Task: estimate the DFT (r2SCAN) result for hexagonal zirconium molybdenum phosphide ZrMoP [P-62m].
Answer: superconducting temperature at other mu star (0.10) 0.00 K and superconducting temperature at other mu star (0.16) 0.00 K

Task: estimate the r2SCAN+rVV10 result for orthorhombic sodium lithium telluride NaLiTe [Pnma].
Answer: energy of formation -1.17 eV/atom

Task: estimate the r2SCAN + spin-orbit coupling result for triclinic AsTeSe<sub>2</sub> [P1] (remark: The undoped crystal's own electrons and holes change the coefficient by 10 μV/K or more up to 10¹⁸ per cm³ at 900 K, and the second set's often at heavier doping and lower temperature too. Those values hang on the gap, and on giving electrons and holes the same relaxation time. r2SCAN usually makes a gap too narrow. HSE06 gives these bands a gap of 1.35 eV).
Answer: undoped Seebeck coefficient with scattering by density of states (600 K) -72 μV/K and undoped Seebeck coefficient with scattering by density of states (900 K) -82 μV/K

Task: estimate the r2SCAN + spin-orbit coupling result for tetragonal Ti<sub>2</sub>GeO<sub>6</sub> [P4<sub>2</sub>/mnm].
Answer: undoped conductivity over relaxation time (900 K) 0.00013 ×10¹⁸ per Ω m s

Q: What does DFT (r2SCAN) give for tetragonal AZTS [I-42m] (at a temperature of 300 K)?
A: The lattice thermal conductivity (a) is 1.6 W/(m K), the lattice thermal conductivity (b) is 1.6 W/(m K) and the lattice thermal conductivity (c) is 0.86 W/(m K).

Task: estimate the DFT (r2SCAN) result for monoclinic Gd<sub>3</sub>SbO<sub>3</sub> [C2/m] (remark: without LO-TO splitting).
Answer: top optical phonon 521 cm-1

Q: What does r2SCAN+U give for orthorhombic dysprosium manganite (at a temperature of 600 K)?
A: The lattice thermal conductivity is 3.0 W/(m K), the isotopically pure lattice thermal conductivity is 3.0 W/(m K), the lattice thermal conductivity in 100 nm grains is 2.6 W/(m K), the lattice thermal diffusivity is 0.88 mm²/s, the isochoric heat capacity is 3.43 MJ/(m³ K) and the heat capacity weighted anharmonic linewidth percent of frequency is 4.2.

Q: What does DFT (r2SCAN) give for orthorhombic scandium uranium sulfide ScUS<sub>3</sub> [Cmcm]?
A: The net moment is 0.00 μB/atom.

Q: What does r2SCAN+rVV10 give for trigonal ordered W<sub>0.5</sub>Mo<sub>0.5</sub>Te<sub>0.5</sub>Se<sub>0.5</sub>S [P3m1] (at a temperature of 300 K)?
A: The median free path (heat carriers) is 180 nm, the median speed (heat carriers) is 2.7 km/s and the median lifetime (heat carriers) is 41 ps.

Task: estimate the DFT (r2SCAN) result for tetragonal gadolinium platinum silicide GdPt<sub>2</sub>Si<sub>2</sub> [P4/nmm] (remark: without LO-TO splitting).
Answer: top optical phonon 385 cm-1

Task: estimate the DFT (r2SCAN) result for orthorhombic Cu<sub>2</sub>MnGeSe<sub>4</sub> [Pmn2<sub>1</sub>] (at a temperature of 300 K).
Answer: lattice thermal conductivity within one 100 nm grain (a) 2.0 W/(m K), lattice thermal conductivity within one 100 nm grain (b) 1.6 W/(m K) and lattice thermal conductivity within one 100 nm grain (c) 2.0 W/(m K)

Task: estimate the DFT (r2SCAN) result for monoclinic Mg<sub>2</sub>Te<sub>3</sub>O<sub>8</sub> [C2/c] (at a temperature of 600 K).
Answer: lattice thermal conductivity (a) 2.0 W/(m K), lattice thermal conductivity (b) 1.5 W/(m K) and lattice thermal conductivity (c) 2.1 W/(m K)

Q: What does DFT (r2SCAN) give for scheelite-type barium molybdate(VI) [I4<sub>1</sub>/a]?
A: The mean phonon frequency (Ba) is 99 cm-1, the mean phonon frequency (Mo) is 288 cm-1 and the mean phonon frequency (O) is 417 cm-1.

Q: What does r2SCAN+rVV10 give for Ruddlesden-Popper Ba<sub>3</sub>Zr<sub>2</sub>S<sub>7</sub> [P4<sub>2</sub>/mnm] (at a temperature of 300 K)?
A: The frequency below which heat is carried in 100 nm grains (50%) is 116 cm-1 and the frequency below which heat is carried in 100 nm grains (90%) is 218 cm-1.

Task: estimate the HSE06 + spin-orbit coupling result for holes in Li6WN4 [P42/nmc].
Answer: Seebeck coefficient at 600 K (doping 1e+18 per cm³) 710 μV/K, Seebeck coefficient at 600 K (doping 1e+19 per cm³) 512 μV/K, Seebeck coefficient at 600 K (doping 1e+20 per cm³) 318 μV/K and Seebeck coefficient at 600 K (doping 1e+21 per cm³) 153 μV/K

Q: What does r2SCAN + spin-orbit coupling give for orthorhombic cadmium beryllium oxide Cd<sub>3</sub>BeO<sub>4</sub> [Pmn2<sub>1</sub>] (remark: The undoped crystal's own electrons and holes change the coefficient by 10 μV/K or more up to 10¹⁹ per cm³ at 900 K, and the second set's often at heavier doping and lower temperature too. Those values, of which some even have their sign reversed, hang on the gap, and on giving electrons and holes the same relaxation time. r2SCAN usually makes a gap too narrow. HSE06 gives these bands a gap of 1.84 eV)?
A: The undoped Seebeck coefficient (a, 600 K) is -567 μV/K, the undoped Seebeck coefficient (a, 900 K) is -406 μV/K, the undoped Seebeck coefficient (b, 600 K) is -632 μV/K, the undoped Seebeck coefficient (b, 900 K) is -427 μV/K, the undoped Seebeck coefficient (c, 600 K) is -667 μV/K and the undoped Seebeck coefficient (c, 900 K) is -447 μV/K.